Within r²SCAN, SnZn₂GeP₄ (I-4) is found to have a highest principal lattice thermal conductivity (LTC) at 300 K from an r2SCAN phonon BTE calculation of 32.72 W/m-K.
Within HSE, BiInSe (Pnma) is found to have a calculated smallest valence-to-conduction band separation at the same k-point of 1.14 eV.
Within r2SCAN+rVV10, for the best-conducting or the mean polarisation, Bi₂Y₃Te (Immm) is found to have a lowest plasmon energy for the most conductive or the average polarisation of 1.02 eV.
Sb₈S₃ (R-3m) was studied in optB86b-vdW, where its cell volume per atom equals 27.7 Å³/atom.
Within r²SCAN, Co₂TaB₂ (I4/mmm) is found to have an incompressibility of 316 GPa.
Within r2SCANh, Ta₂Ba₃O₈ (R-3m) is found to have a net spin moment of 0.00 μB/atom.
Tc₂Zr₃Mg (P4/mmm) was studied in r²SCAN, where its modulus of elasticity in shear equals 50 GPa and its elastic modulus (E) equals 128 GPa.
Within GGA-PBEsol, Al₄Sc₅ (P6₃/mcm) is found to have a room-temperature resistivity of 139.1 μΩ·cm.
Sr2CuGeSi2 (Fmmm) was studied in linear response in r2SCAN, where its λ_ep equals 0.11.
Within Ziman's formula (on r2SCAN's electron-phonon coupling, with PBEsol's spin-orbit correction), Be₂PtRu (Fm-3m) is found to have a temperature coefficient of the phonon-limited resistivity at 300 K (r2SCAN, with any spin-orbit correction) of 0.393 % per K.
stannite-type copper zinc germanium sulfide was studied in HSE, where its lattice contribution to the thermal conductivity at 300 K, maximum over all directions (Boltzmann transport, HSE06) equals 8.42 W/m-K.
Within r²SCAN, HfSc (P-3m1) (no spin) is found to have a ΔH_f of 0.03 eV per atom.